Simulation summary

compound & symmetry & case & theory & remark & result \\
\hline
HgTeSe2 & - & nanosheet & r2SCAN meta-GGA & - & CBM depth below vacuum 3.8 eV \\
Ba3Ga3Si2NbO14 & P321 & Sb at the Si position, 1 of 4 replaced & r2SCAN meta-GGA & - & substitution energy E_sub 7.3 eV \\
AgCuAl & P21/m & (010) surface, 11.0 Å film & r2SCAN meta-GGA & doubtful & vacuum work function 4.7 eV \\
CaRhAl5 & P4/mmm & Pb at the Al position (12-fold site), 1 of 20 replaced & SOGGA11 & - & electronic density of states near the Fermi level (within about 0.4 eV) 0.331 states/eV per atom \\
Sr2MgPt2Sn3 & Cm & Bi at the Sn position (site 3 of 3), 1 of 12 replaced & WC & - & electronic density of states near the Fermi level (within about 0.4 eV) 0.390 states/eV per atom \\
NbMo2ReS8 & Pmm2 & neutral Mo interstitial, 24 atoms per supercell, pure elements as reference & optB88-vdW & doubtful: it includes the strain energy of another functional's geometry & E_f 0.6 eV \\
TiAg & - & film, in (101) orientation,, about 14 Å thick, with copper in place of the outermost silver & GGA-PBEsol & - & vacuum work function 4.2 eV \\
TiNb3CN3 & Pm-3m & neutral antisite Nb on the Ti sublattice, supercell size: 32 atoms & r2SCAN meta-GGA & - & electronic density of states near the Fermi level (within about 0.4 eV) 0.444 states/eV per atom \\
KLa2TaO6 & R3 & Ba at the K position, 1 of 4 replaced & r2SCAN meta-GGA & - & M_tot per cell 1 Bohr magnetons; largest single-site spin moment (m_max) 0.251 Bohr magnetons \\
TaNb2MoS8 & Pmm2 & neutral S vacancy (site 1 of 4), 24-atom cell, from the pure elements & r2SCAN+D3(BJ) & - & E_f 3.3 eV \\
FeAl3 & P42/mnm & Ru substituting for Fe, 1 in 8 & HSE06 hybrid DFT & - & calculated largest energy gap near the Fermi level 0.597 eV; calculated occupied-unoccupied gap 0.597 eV \\
Zr3CoSi3 & C2/m & neutral Zr vacancy (10-fold site), 42-atom cell, from the pure elements & BEEF-vdW & doubtful: it includes the strain energy of another functional's geometry & E_f 3.8 eV \\
MgZr2Pt & - & film, in (110) orientation,, about 12 Å thick, with indium in place of the outermost magnesium & HSE06 hybrid DFT & - & calculated band gap 0.0 eV \\
2H-tin(IV) sulfide & - & nanosheet, layer count 5 & r2SCAN+rVV10 & - & conduction-band effective mass 0.38 m_0 \\
Rb2Cd2OSe2 & C2/m & (010) slab, 4.3 Å thick film & HSE06 hybrid DFT & - & surface energy σ 0.3 J/m^2 \\
Mg3PtPd & Cmcm & (001) slab, 9.1 Å thick film & r2SCAN+SOC & doubtful: it includes the strain energy of another functional's geometry & surface energy σ 1.1 J/m^2 \\
CaMg5Cu2 & Immm & - & GGA-PBEsol & - & electronic density of states near the Fermi level (within about 0.2 eV) 0.476 states/eV per atom \\
Mg2Ir3Sb & - & film, in (10-10) orientation,, about 8 Å thick, orientation given in the ordered crystal's axes, with cadmium in place of the outermost magnesium & BEEF-vdW & - & electronic density of states near the Fermi level (within about 0.2 eV) 0.640 states/eV per atom \\
Mn2ZnAl & P4/mmm & - & GGA-PBEsol & - & electronic density of states near the Fermi level (within about 0.4 eV) 0.626 states/eV per atom; electron spin polarization in an energy window around EF -28.42 %; Hill-averaged shear modulus GH 78.75 GPa; isotropic Young's modulus in the Voigt–Reuss–Hill (VRH) scheme 197.5 GPa; elastic stiffness coefficient c11 209.0 GPa; elastic stiffness coefficient c12 89.03 GPa \\
Zr3Pd5 & P4/mmm & - & r2SCAN meta-GGA & - & cell volume per atom 18 Å^3/atom \\
CdSbI & P21/m & sheet, 1 layer & r2SCAN+D3(BJ) & - & valence band maximum below the vacuum level 5.3 eV \\
TiRu3RhAl3 & P4mm & Hf at the Ti position, 1 of 4 replaced & r2SCAN meta-GGA & - & cell parameter a 3.031 Å; c lattice constant 11.99 Å; average distance from the dopant site to its 14 nearest neighbors 2.832 Å; volumetric strain based on volume per atom 1.260 % \\
V2S & P4/nmm & - & rev-vdW-DF2 & - & electronic density of states near the Fermi level (within about 0.4 eV) 0.753 states/eV per atom \\
wolframite-type scandium orthoniobate & P2/c & (010) slab, 11.3 Å thick film & HSE06 hybrid DFT & - & CBM depth below vacuum 2.7 eV \\